indium gallium oxide (amorphous, 2 In per 1 Ga), In atom (bonded to 6 O; to 7 O without the defect; 2.41 Å from the defect) at an O vacancy holding two H (charge +2; as one H on metal and a hydroxyl; the missing O was bonded to 1 In and 2 Ga; nearest metals Ga at 2.0 Å, Ga at 2.1 Å, In at 2.4 Å, In at 3.0 Å and Ga at 3.7 Å) | LAK on r²SCAN geometries (remark: such values missed their lab check, which had only other elements; a learned potential made the glass) | ¹¹⁵In NQCC (C_Q) -109 MHz
amorphous In-Zn oxide (In:Zn = 2:1), In atom (bonded to 5 O; to 6 O without the defect; 3.89 Å from the defect) at interstitial H (charge +1; as a hydroxyl; nearest metals Zn at 2.5 Å, In at 2.6 Å, In at 2.6 Å, Zn at 2.7 Å and In at 2.8 Å) | LAK on r²SCAN geometries (remark: such values missed their lab check, which had only other elements; a learned potential made the glass) | ¹¹⁵In NQCC (C_Q) 162 MHz